Calculated properties

Ba2SrPbHf4O12 (I4/mmm, tetragonal) (-0.8% uniaxial strain parallel to [100]) was studied in DFT-r2SCAN, where its c-axis lattice parameter equals 16.57 Å, its ρ_calc equals 8.678 g/cm^3, its average nearest-neighbor distance ⟨dNN⟩ equals 2.229 Å, its minimum first-shell coordination distance d_min of Ba equals 2.903 Å, its maximum first-shell Ba–neighbour separation r_max equals 2.955 Å and its average lateral strain equals 0.212 %.
tetragonal BaTiO3 (P4mm, tetragonal) (+1% uniaxial strain parallel to [100]) was studied in DFT-r2SCAN, where its c-axis lattice parameter equals 4.065 Å, its ρ_calc equals 5.965 g/cm^3, its average nearest-neighbor distance ⟨dNN⟩ equals 2.099 Å, its minimum first-shell coordination distance d_min of Ti equals 1.847 Å, its maximum first-shell Ti–neighbour separation r_max equals 2.015 Å and its average lateral strain equals -0.363 %. As measured, unstrained BaTiO3 (tetragonal, P4mm) has a = 3.98, c = 4.018 Å and a density of 6.02 g/cm³ (calculated from crystal structure).
Pb2ZrTiO6 (P4mm, tetragonal) ((100)-plane biaxial strain: -1%) was studied in DFT-PBEsol, where its c-axis lattice parameter equals 4.221 Å, its ρ_calc equals 8.073 g/cm^3, its average nearest-neighbor distance ⟨dNN⟩ equals 2.038 Å, its minimum first-shell coordination distance d_min of Zr equals 1.984 Å, its maximum first-shell Zr–neighbour separation r_max equals 2.237 Å and its εzz (z normal to the (100) plane) equals 0.694 %.
S (P3221, trigonal) (-1.5% uniaxial strain parallel to [1-100]) was studied in PBE+D3(BJ), where its c-axis lattice parameter equals 4.429 Å, its ρ_calc equals 2.290 g/cm^3, its average nearest-neighbor distance ⟨dNN⟩ equals 2.085 Å, its minimum first-shell coordination distance d_min of S equals 2.084 Å, its maximum first-shell S–neighbour separation r_max equals 2.086 Å and its average lateral strain equals 0.428 %. In the lab, unstrained S (octahedral (orthorhombic), Fddd) shows a density of 2.07 g/cm³ (273 K).